Relaxed structures from a DFT study of Nb on Si's site at the C core of the 30° Shockley partial in SiC (F-43m)

They can include metastable forms and reference structures, such as a clean host or a free molecule. Learned potentials proposed many of the starting structures, and made any amorphous part.

The defect in the dipole's cell (C288NbSi287, charge +1), relaxed in r2SCAN:
576
Lattice="16.4965 -15.1155 0.7512 15.6266 15.1155 -0.6638 0 0 12.3218" pbc="T T T"
C 9.618 7.243 -0.272
Si 20.343 5.346 -0.166
C 20.323 7.226 -0.171
Si 11.416 7.863 -0.187
Si 22.093 7.858 -0.227
C 11.427 9.752 -0.167
C 16.858 2.196 -0.051
Si 13.292 2.824 -0.084
Si 18.622 2.83 -0.077
C 13.23 4.71 -0.139
C 18.575 4.714 -0.122
Si 15.013 5.338 -0.119
C 14.99 7.223 -0.131
Si 16.771 7.849 -0.127
C 16.771 9.735 -0.103
Si 13.223 10.373 -0.107
Si 18.547 10.357 -0.122
C 18.565 12.242 -0.071
Si 16.941 0.31 0.035
C 13.268 12.262 -0.037
Si 15.065 12.897 -0.018
C 9.986 -0.379 0.141
C 15.178 -0.321 0.056
Si 11.681 0.29 0.055
C 13.503 -2.838 0.172
Si 9.996 -2.27 0.241
Si 20.633 -2.187 0.18
C 22.519 -5.331 0.317
C 24.321 -2.761 0.334
Si 8.252 -4.817 0.369
Si 24.314 -4.679 0.387
C 8.273 -2.991 0.365
C 6.463 -5.391 0.455
Si 4.699 -2.249 0.554
Si 26.149 -2.173 0.653
C 4.725 -0.355 0.668
Si 3.035 0.307 0.743
C 31.68 -0.323 0.843
Si 29.924 0.316 0.895
C 3.208 2.203 0.91
C 26.302 -0.286 0.954
Si 5.003 2.819 0.972
C 5.095 4.71 1.045
Si 26.521 2.894 1.136
C 26.544 4.765 1.169
Si 6.894 5.339 1.201
Si 8.713 7.879 1.243
C 7.376 -0.498 1.274
C 24.751 2.348 1.257
C 10.535 4.697 1.333
Si 22.995 5.387 1.287
C 22.984 7.255 1.296
C 8.895 2.075 1.446
Si 10.627 2.803 1.421
Si 21.274 2.845 1.402
C 15.908 4.71 1.43
C 21.237 4.728 1.366
Si 12.328 5.337 1.386
Si 17.683 5.339 1.418
C 12.309 7.226 1.367
C 17.66 7.223 1.409
Si 19.435 7.848 1.38
Si 14.098 7.853 1.407
C 14.107 9.741 1.433
C 19.431 9.73 1.4
Si 15.893 10.368 1.448
C 23.088 -0.31 1.492
C 14.19 2.194 1.482
C 19.518 2.205 1.467
Si 15.962 2.825 1.478
C 15.932 12.258 1.509
Si 17.716 12.89 1.498
C 12.532 -0.329 1.632
C 17.847 -0.318 1.587
Si 9.035 0.214 1.632
Si 14.289 0.307 1.592
Si 19.603 0.32 1.553
Si 24.727 0.529 1.592
C 14.397 -12.904 1.691
Si 16.176 -12.273 1.669
C 16.228 -10.383 1.728
Si 18.011 -9.754 1.737
Si 16.22 -4.72 1.74
C 16.174 -2.835 1.692
Si 12.615 -2.216 1.715
Si 17.944 -2.203 1.686
Si 12.688 -9.738 1.779
C 12.69 -7.857 1.798
C 18.03 -7.865 1.762
Si 14.464 -7.232 1.766
Si 19.815 -7.236 1.796
C 14.446 -5.348 1.756
C 19.81 -5.347 1.78
Si 10.89 -4.742 1.822
Si 21.596 -4.709 1.828
C 10.86 -2.86 1.792
C 21.556 -2.822 1.764
Si 7.359 -2.311 1.849
Si 23.334 -2.158 1.785
C 23.414 -7.878 1.918
Si 9.136 -7.25 1.898
C 9.125 -5.379 1.912
C 25.22 -5.33 1.964
Si 5.577 -4.769 2.012
C 5.591 -2.896 2.041
Si 27.028 -4.724 2.113
Si 5.794 0.258 2.115
C 27.065 -2.834 2.188
Si 28.883 -2.216 2.262
C 2.183 -0.329 2.277
Si 0.435 0.313 2.326
C 29.028 -0.323 2.414
Si 27.294 0.324 2.503
C 6.003 2.148 2.472
C 27.376 2.224 2.645
Si 25.66 5.385 2.732
Si 7.838 2.732 2.826
Si 23.89 2.948 2.826
C 7.819 4.654 2.762
C 23.877 4.8 2.816
Si 9.616 5.321 2.845
C 9.61 7.226 2.808
C 22.164 2.224 2.942
C 13.228 4.706 2.944
Si 20.345 5.348 2.914
C 20.325 7.229 2.909
Si 11.408 7.856 2.894
Si 22.096 7.864 2.854
C 11.421 9.75 2.914
Si 22.224 0.332 3.042
C 11.518 2.179 2.996
C 16.861 2.197 3.03
Si 13.292 2.819 3.008
Si 18.624 2.831 3.003
C 18.577 4.715 2.958
Si 15.011 5.337 2.963
C 14.991 7.224 2.95
Si 16.773 7.851 2.954
C 16.779 9.74 2.977
Si 13.217 10.371 2.975
Si 18.559 10.364 2.958
C 13.258 12.262 3.046
C 18.6 12.258 3.007
C 15.196 -0.322 3.136
C 20.487 -0.31 3.121
Si 16.95 0.311 3.114
Si 15.055 12.896 3.064
C 17.05 -12.906 3.199
Si 18.838 -12.275 3.212
Si 15.275 -2.207 3.222
Si 11.605 0.294 3.155
Si 13.524 -12.266 3.251
C 13.565 -10.377 3.303
C 18.901 -10.385 3.277
Si 20.693 -9.76 3.333
Si 15.342 -9.749 3.278
C 15.353 -7.861 3.301
C 20.72 -7.865 3.349
Si 17.132 -7.234 3.299
C 11.787 -5.36 3.347
C 17.12 -5.347 3.288
Si 13.554 -4.726 3.298
Si 18.9 -4.718 3.303
C 13.514 -2.842 3.254
C 18.854 -2.832 3.251
Si 9.954 -2.24 3.334
Si 20.629 -2.193 3.265
C 9.814 -0.37 3.254
C 10.032 -7.866 3.411
Si 11.802 -7.238 3.352
Si 22.512 -7.232 3.432
C 22.521 -5.328 3.397
C 24.331 -2.75 3.41
C 6.456 -5.376 3.537
Si 8.218 -4.741 3.457
Si 24.318 -4.675 3.467
C 8.182 -2.821 3.459
Si 4.766 -2.247 3.626
Si 26.178 -2.185 3.731
C 4.947 -0.349 3.714
Si 3.142 0.3 3.803
C 31.651 -0.324 3.928
C 26.418 -0.319 4.046
Si 29.902 0.317 3.986
Si 24.773 0.528 3.957
C 3.261 2.197 3.975
Si 5.07 2.814 4.035
C 5.104 4.709 4.12
Si 26.535 2.902 4.221
C 24.78 2.342 4.343
C 26.549 4.771 4.251
Si 6.904 5.321 4.263
Si 8.709 7.875 4.32
C 8.763 2.12 4.444
C 10.522 4.69 4.415
C 21.235 4.729 4.446
Si 22.993 5.39 4.374
C 12.304 7.221 4.446
C 22.983 7.256 4.377
C 19.515 2.205 4.548
Si 10.569 2.795 4.488
Si 21.27 2.846 4.486
C 15.909 4.71 4.51
Si 12.318 5.33 4.466
Si 17.683 5.339 4.498
C 17.66 7.222 4.489
Si 14.095 7.85 4.487
Si 19.434 7.847 4.461
C 14.107 9.739 4.511
C 19.429 9.728 4.484
Si 15.893 10.367 4.526
C 23.197 -0.273 4.597
Si 19.591 0.321 4.643
C 14.196 2.193 4.564
Si 15.964 2.825 4.56
C 15.934 12.258 4.582
Si 17.72 12.893 4.567
Si 16.171 -12.271 4.75
C 12.542 -0.332 4.685
C 17.839 -0.319 4.672
Si 14.294 0.306 4.656
C 14.389 -12.903 4.772
C 16.225 -10.381 4.808
Si 18.009 -9.749 4.818
C 18.029 -7.86 4.842
Si 14.464 -7.231 4.848
C 14.446 -5.347 4.839
Si 16.219 -4.72 4.822
C 16.173 -2.835 4.776
C 21.573 -2.809 4.844
Si 12.616 -2.218 4.785
Si 17.941 -2.203 4.769
Si 8.936 0.25 4.846
Si 12.691 -9.735 4.861
C 12.691 -7.855 4.882
Si 19.816 -7.232 4.877
C 19.814 -5.341 4.86
Si 10.892 -4.745 4.891
Si 21.602 -4.701 4.908
C 10.862 -2.866 4.852
Si 23.363 -2.14 4.873
C 23.416 -7.887 4.993
Si 9.136 -7.252 4.96
C 9.127 -5.384 4.959
C 25.218 -5.331 5.044
Si 5.573 -4.772 5.103
Si 7.337 -2.301 5.108
Si 27.024 -4.727 5.198
C 5.577 -2.902 5.152
C 27.059 -2.835 5.281
C 2.199 -0.324 5.317
Si 28.875 -2.211 5.351
Si 0.444 0.314 5.379
Si 5.72 0.287 5.365
C 29.002 -0.317 5.517
Si 27.247 0.336 5.603
C 5.955 2.178 5.589
C 7.341 -0.491 5.689
C 27.374 2.229 5.731
C 7.807 4.673 5.844
Si 25.655 5.387 5.812
Si 7.793 2.763 5.878
Si 23.896 2.907 5.895
C 23.88 4.779 5.891
Si 9.607 5.325 5.923
C 9.608 7.228 5.888
Si 22.093 7.858 5.934
C 22.161 2.226 6.017
C 13.227 4.709 6.023
C 18.576 4.714 6.039
Si 15.01 5.337 6.042
Si 20.344 5.346 5.995
C 14.989 7.223 6.03
C 20.323 7.225 5.99
Si 16.77 7.849 6.034
Si 11.407 7.854 5.973
C 11.423 9.747 5.993
Si 18.548 10.359 6.038
Si 22.259 0.344 6.105
C 11.505 2.183 6.06
C 16.86 2.196 6.112
Si 13.282 2.824 6.079
Si 18.623 2.83 6.084
C 16.772 9.736 6.058
Si 13.22 10.37 6.054
C 18.567 12.246 6.089
C 13.266 12.26 6.123
Si 15.064 12.896 6.141
C 15.18 -0.321 6.22
C 20.504 -0.303 6.184
Si 11.674 0.297 6.217
Si 16.942 0.31 6.197
C 17.059 -12.905 6.268
Si 13.521 -12.267 6.334
Si 18.853 -12.275 6.276
C 18.903 -10.384 6.35
C 13.504 -2.837 6.336
C 18.858 -2.83 6.329
Si 15.269 -2.207 6.304
Si 20.633 -2.186 6.34
C 9.978 -0.363 6.298
C 13.565 -10.377 6.384
Si 20.696 -9.763 6.405
Si 15.341 -9.749 6.359
C 15.354 -7.861 6.382
C 20.72 -7.867 6.427
Si 11.798 -7.234 6.434
Si 17.133 -7.233 6.379
C 11.778 -5.353 6.43
C 17.122 -5.346 6.368
Si 13.549 -4.723 6.38
Si 18.902 -4.716 6.383
Si 9.99 -2.257 6.402
C 10.023 -7.853 6.493
Si 22.512 -7.237 6.505
C 22.519 -5.332 6.476
Si 8.253 -4.818 6.531
Si 24.314 -4.68 6.547
C 8.274 -2.995 6.528
C 24.321 -2.761 6.494
C 6.464 -5.392 6.615
Si 4.703 -2.238 6.708
Si 26.149 -2.174 6.813
C 4.731 -0.338 6.814
Si 3.041 0.316 6.898
C 31.679 -0.323 7
C 26.302 -0.286 7.115
Si 29.924 0.316 7.054
C 3.227 2.21 7.062
Si 5.042 2.824 7.114
C 5.093 4.716 7.207
Si 26.521 2.894 7.297
C 26.544 4.765 7.33
Si 6.895 5.331 7.335
C 7.366 -0.502 7.427
C 24.751 2.348 7.418
Si 22.996 5.388 7.449
Si 8.708 7.877 7.399
C 8.783 2.148 7.488
C 10.527 4.702 7.492
C 21.237 4.729 7.527
Si 12.32 5.336 7.544
C 12.305 7.224 7.527
C 22.984 7.256 7.458
Si 19.434 7.848 7.541
C 14.187 2.194 7.64
C 19.519 2.205 7.629
Si 10.57 2.813 7.555
Si 15.96 2.825 7.639
Si 21.274 2.846 7.564
C 15.907 4.71 7.59
Si 17.682 5.339 7.579
C 17.66 7.223 7.569
Si 14.096 7.851 7.567
C 14.106 9.74 7.593
C 19.431 9.73 7.56
Si 15.892 10.367 7.608
C 17.848 -0.318 7.749
C 23.088 -0.31 7.652
Si 8.997 0.269 7.746
Si 19.603 0.32 7.714
C 15.931 12.258 7.669
Si 17.715 12.89 7.655
C 14.395 -12.904 7.849
Si 16.173 -12.272 7.824
Si 17.945 -2.203 7.847
C 12.528 -0.325 7.793
Si 14.286 0.308 7.752
Si 24.727 0.529 7.753
C 16.226 -10.382 7.886
Si 18.009 -9.751 7.894
Si 12.688 -9.738 7.94
C 18.029 -7.862 7.921
Si 14.464 -7.233 7.927
C 14.447 -5.348 7.917
C 19.81 -5.345 7.939
Si 16.221 -4.72 7.901
C 16.175 -2.835 7.854
C 21.556 -2.821 7.924
Si 12.613 -2.212 7.877
Si 23.334 -2.157 7.946
C 12.691 -7.858 7.96
Si 19.814 -7.234 7.954
Si 10.889 -4.737 7.984
Si 21.595 -4.707 7.986
C 10.856 -2.851 7.954
Si 7.357 -2.306 8.007
C 23.412 -7.88 8.074
Si 9.136 -7.249 8.06
C 9.125 -5.378 8.075
C 25.219 -5.33 8.125
Si 5.576 -4.767 8.169
C 5.589 -2.894 8.198
Si 27.026 -4.726 8.273
C 27.065 -2.834 8.348
Si 5.788 0.267 8.268
Si 28.882 -2.217 8.423
C 2.181 -0.329 8.43
Si 0.432 0.313 8.482
C 29.028 -0.323 8.574
C 5.971 2.154 8.649
Si 27.295 0.323 8.664
C 27.376 2.224 8.806
Si 7.781 2.773 8.907
C 7.807 4.677 8.916
Si 25.66 5.385 8.893
Si 23.891 2.948 8.987
C 23.877 4.8 8.977
Si 9.61 5.328 8.999
C 9.608 7.229 8.969
Si 22.096 7.866 9.014
C 11.492 2.186 9.137
C 22.165 2.224 9.103
C 13.226 4.707 9.102
C 18.577 4.715 9.118
Si 15.011 5.337 9.122
Si 20.346 5.349 9.075
C 14.99 7.223 9.11
C 20.325 7.23 9.07
Si 11.407 7.857 9.053
Si 16.772 7.851 9.114
C 16.777 9.739 9.137
C 11.42 9.751 9.075
Si 13.217 10.372 9.136
Si 18.557 10.363 9.118
Si 22.225 0.333 9.203
C 16.861 2.197 9.189
Si 13.281 2.821 9.158
Si 18.624 2.831 9.163
C 13.258 12.263 9.207
C 18.596 12.255 9.167
Si 15.055 12.896 9.224
C 15.195 -0.322 9.296
C 20.488 -0.31 9.282
Si 11.594 0.302 9.308
Si 16.95 0.311 9.275
C 17.042 -12.905 9.351
Si 13.524 -12.267 9.411
Si 18.827 -12.272 9.351
C 18.896 -10.382 9.433
Si 15.342 -9.75 9.438
C 17.121 -5.347 9.449
C 13.514 -2.842 9.413
C 18.855 -2.832 9.412
Si 15.276 -2.208 9.382
Si 20.63 -2.193 9.426
C 9.79 -0.336 9.397
C 13.565 -10.377 9.463
Si 20.688 -9.755 9.483
C 15.354 -7.862 9.462
C 20.717 -7.861 9.508
Si 11.803 -7.238 9.512
Si 17.133 -7.234 9.46
C 11.787 -5.359 9.507
Si 13.554 -4.726 9.458
Si 18.901 -4.718 9.464
Si 9.946 -2.225 9.487
C 10.032 -7.866 9.573
Si 22.508 -7.226 9.581
C 22.519 -5.324 9.555
Si 8.218 -4.738 9.618
Si 24.317 -4.674 9.626
C 8.179 -2.812 9.621
C 24.331 -2.749 9.571
C 6.456 -5.372 9.697
Si 4.759 -2.254 9.78
Si 26.179 -2.185 9.891
C 4.93 -0.361 9.863
Si 3.125 0.299 9.956
C 31.651 -0.324 10.088
Si 29.902 0.317 10.146
Si 24.774 0.528 10.118
C 3.215 2.197 10.119
C 26.419 -0.318 10.207
Si 5.003 2.812 10.155
C 5.092 4.71 10.275
Si 26.536 2.902 10.382
C 26.55 4.77 10.412
Si 6.883 5.35 10.391
C 8.785 2.135 10.546
C 24.781 2.342 10.504
Si 22.993 5.39 10.535
C 22.983 7.258 10.537
Si 8.709 7.881 10.479
Si 10.599 2.816 10.646
Si 21.27 2.847 10.646
C 10.528 4.701 10.573
C 21.235 4.73 10.607
Si 12.328 5.337 10.624
C 12.307 7.225 10.607
C 17.66 7.222 10.65
Si 19.434 7.848 10.622
Si 14.098 7.852 10.647
C 19.429 9.729 10.644
C 14.191 2.193 10.717
C 19.514 2.205 10.709
Si 15.962 2.825 10.717
C 15.908 4.71 10.67
Si 17.683 5.339 10.659
C 14.107 9.741 10.672
Si 15.894 10.367 10.687
C 15.934 12.258 10.744
Si 17.719 12.89 10.728
C 12.536 -0.33 10.838
C 17.839 -0.319 10.833
C 23.198 -0.273 10.758
Si 14.291 0.306 10.813
Si 19.591 0.32 10.804
C 14.389 -12.903 10.932
Si 16.169 -12.271 10.907
C 16.173 -2.835 10.936
Si 12.615 -2.218 10.941
Si 17.942 -2.203 10.93
C 16.225 -10.382 10.969
Si 18.008 -9.75 10.976
Si 12.692 -9.735 11.021
C 12.692 -7.856 11.042
C 18.03 -7.861 11.003
Si 14.465 -7.232 11.009
Si 19.816 -7.232 11.037
C 14.447 -5.348 11
C 19.814 -5.341 11.021
Si 10.891 -4.744 11.048
Si 16.22 -4.72 10.983
C 10.859 -2.861 11.005
C 21.574 -2.808 11.005
Si 23.363 -2.139 11.034
Si 8.945 0.226 11.021
C 23.408 -7.87 11.146
Si 9.136 -7.251 11.121
C 9.126 -5.382 11.12
Si 21.602 -4.701 11.069
C 25.218 -5.328 11.205
Si 5.574 -4.77 11.263
C 5.576 -2.896 11.312
Si 7.335 -2.296 11.269
Si 27.025 -4.724 11.358
C 27.06 -2.834 11.442
Si 28.876 -2.21 11.512
C 2.196 -0.326 11.479
Si 5.668 0.248 11.514
Si 0.441 0.312 11.541
C 29.004 -0.316 11.678
C 5.783 2.127 11.702
Si 27.248 0.336 11.765
C 7.33 -0.463 11.87
C 27.375 2.229 11.893
C 7.82 4.764 11.979
Si 25.656 5.387 11.973
Nb 7.731 2.715 12.128
Si 23.896 2.906 12.056
C 23.88 4.779 12.052
Si 9.641 5.349 12.084
C 11.515 2.181 12.219
C 22.161 2.226 12.178
C 20.504 -0.304 12.345
Si 22.259 0.344 12.266
C 17.051 -12.907 12.431
Si 18.839 -12.277 12.435
Si 13.523 -12.267 12.496
C 13.566 -10.377 12.545
C 18.901 -10.387 12.512
Si 15.343 -9.75 12.521
C 15.355 -7.862 12.543
Si 17.134 -7.234 12.541
C 17.122 -5.347 12.53
Si 13.549 -4.723 12.539
Si 18.902 -4.717 12.544
C 18.858 -2.83 12.49
Si 15.268 -2.207 12.463
Si 20.692 -9.763 12.563
C 20.719 -7.869 12.59
Si 11.798 -7.234 12.593
C 11.778 -5.353 12.587
C 10.023 -7.853 12.653
Si 22.51 -7.234 12.666
